{"compound": "W (110), bare", "system": "tetrakis(dimethylamido)hafnium adsorbed on a full inhibitor layer of (dimethylamino)trimethylsilane (bound by SiMe3(NMe2) → SiC5H14N* + ½ H2; 2.0 per nm²), less one molecule per cell,, 1.48 nm² cell, gas at 10 Pa", "method": "transition-state theory on optB88-vdW//r2SCAN+rVV10", "remark": "not checked against measurements; with estimated vibrations", "log10 of the equilibrium fractional coverage by the intact molecule, ignoring reactions (250 °C)": -1.0}